Simulation summary

| Compound | Symmetry | Method | ΔE_mix vs. P4mm TiTaCo2Al4 and P4mm TiTaRu2Al4 [meV/atom] |
|---|---|---|---|
| Al4RuCoTaTi | Pmm2 | PET-OMat-S (machine-learned potential) | -0.147 |